DFT results

Formula  Method  Common logarithm of the rate constant of the back reaction in s⁻¹ per site, at 300 °C and unit coverages
H loss from adsorbed Mo(NH)Cl3 to give MoNCl3* and H* on β-Mo2N(001) with Mo/N termination  harmonic transition-state theory on RPBE//rev-vdW-DF2  3.1